Calculated properties

When La2RhIrAs2O2 (No. 115) is calculated with r2SCAN, the reflectivity at 450 nm is 37 %, the reflectivity at 550 nm is 38 %, the reflectivity at 633 nm is 31 % and the reflectivity at 650 nm is 30 %.
We ran r2SCAN on Pd8In2P (No. 71) and found that its reflectivity at 450 nm is 51 %, its reflectivity at 550 nm is 58 %, its reflectivity at 633 nm is 62 % and its reflectivity at 650 nm is 62 %.
We ran r2SCAN on Ba2AuGa (No. 11) and found that its reflectivity at 450 nm is 42 %, its reflectivity at 550 nm is 47 %, its reflectivity at 633 nm is 51 % and its reflectivity at 650 nm is 52 %.
We ran r2SCAN on CaPd2Al (No. 166) and found that its reflectivity at 450 nm is 51 %, its reflectivity at 550 nm is 49 %, its reflectivity at 633 nm is 63 % and its reflectivity at 650 nm is 64 %.
When AgPbBr4 (No. 14) is calculated with r2SCAN+rVV10, the reflectivity at 450 nm is 10 %, the reflectivity at 550 nm is 9 %, the reflectivity at 633 nm is 11 % and the reflectivity at 650 nm is 12 %.
We ran r2SCAN on CuGe (No. 194) and found that its reflectivity at 450 nm is 82 %, its reflectivity at 550 nm is 82 %, its reflectivity at 633 nm is 82 % and its reflectivity at 650 nm is 82 %.
When Au2Ga3 (No. 164) is calculated with r2SCAN, the reflectivity at 450 nm is 79 %, the reflectivity at 550 nm is 79 %, the reflectivity at 633 nm is 82 % and the reflectivity at 650 nm is 82 %.
When EuInN (No. 129) is calculated with r2SCAN, the reflectivity at 450 nm is 33 %, the reflectivity at 550 nm is 48 %, the reflectivity at 633 nm is 58 % and the reflectivity at 650 nm is 60 %.
When CaBiO3 (No. 148) is calculated with r2SCAN, the reflectivity at 450 nm is 18 %, the reflectivity at 550 nm is 19 %, the reflectivity at 633 nm is 15 % and the reflectivity at 650 nm is 14 %.
We ran r2SCAN on SrAg3Cd2 (No. 191) and found that its reflectivity at 450 nm is 64 %, its reflectivity at 550 nm is 75 %, its reflectivity at 633 nm is 80 % and its reflectivity at 650 nm is 81 %.
We ran r2SCAN on YPd4Cu3 (P4/mmm) and found that its reflectivity at 450 nm is 55 %, its reflectivity at 550 nm is 57 %, its reflectivity at 633 nm is 57 % and its reflectivity at 650 nm is 56 %.
When YAu2ZnGa (No. 119) is calculated with r2SCAN, the reflectivity at 450 nm is 49 %, the reflectivity at 550 nm is 54 %, the reflectivity at 633 nm is 66 % and the reflectivity at 650 nm is 66 %.
When ZrFeCoSn (No. 216) is calculated with r2SCAN, the reflectivity at 450 nm is 49 %, the reflectivity at 550 nm is 43 %, the reflectivity at 633 nm is 43 % and the reflectivity at 650 nm is 43 %.
We ran r2SCAN on TaNb3Mo (No. 8) and found that its reflectivity at 450 nm is 57 %, its reflectivity at 550 nm is 58 %, its reflectivity at 633 nm is 59 % and its reflectivity at 650 nm is 59 %.
When Ti2RhPd2 (No. 63) is calculated with r2SCAN, the reflectivity at 450 nm is 53 %, the reflectivity at 550 nm is 49 %, the reflectivity at 633 nm is 46 % and the reflectivity at 650 nm is 46 %.
When Ag4SeF3 (No. 139) is calculated with r2SCAN, the reflectivity at 450 nm is 15 %, the reflectivity at 550 nm is 11 %, the reflectivity at 633 nm is 12 % and the reflectivity at 650 nm is 13 %.
When Zn3In2Ga4 (Fmmm) is calculated with r2SCAN, the reflectivity at 450 nm is 89 %, the reflectivity at 550 nm is 89 %, the reflectivity at 633 nm is 88 % and the reflectivity at 650 nm is 88 %.
When Sc4Cu2AgGa (No. 166) is calculated with r2SCAN, the reflectivity at 450 nm is 41 %, the reflectivity at 550 nm is 39 %, the reflectivity at 633 nm is 44 % and the reflectivity at 650 nm is 44 %.
When Y2ScIn2 (No. 71) is calculated with r2SCAN, the reflectivity at 450 nm is 38 %, the reflectivity at 550 nm is 44 %, the reflectivity at 633 nm is 51 % and the reflectivity at 650 nm is 52 %.
When SrIrIn3Ga (No. 51) is calculated with r2SCAN, the reflectivity at 450 nm is 59 %, the reflectivity at 550 nm is 58 %, the reflectivity at 633 nm is 55 % and the reflectivity at 650 nm is 55 %.
When Mg3Ir2Ga (Fd-3m) is calculated with r2SCAN, the reflectivity at 450 nm is 52 %, the reflectivity at 550 nm is 54 %, the reflectivity at 633 nm is 56 % and the reflectivity at 650 nm is 56 %.
We ran r2SCAN on YZr4Ru5 (No. 123) and found that its reflectivity at 450 nm is 46 %, its reflectivity at 550 nm is 47 %, its reflectivity at 633 nm is 54 % and its reflectivity at 650 nm is 55 %.
When SrCu2BSe4 (I-42m) is calculated with r2SCAN, the reflectivity at 450 nm is 23 %, the reflectivity at 550 nm is 17 %, the reflectivity at 633 nm is 15 % and the reflectivity at 650 nm is 15 %.
When ScNi4Sn (No. 216) is calculated with r2SCAN, the reflectivity at 450 nm is 51 %, the reflectivity at 550 nm is 58 %, the reflectivity at 633 nm is 53 % and the reflectivity at 650 nm is 52 %.